DFT results

| Crystal | Space group | Functional | V/N [A^3/atom] |
|---|---|---|---|
| Ag<sub>4</sub>Cl<sub>3</sub>F<sub>2</sub> | C2/c | DFT-r2SCAN | 20.6 |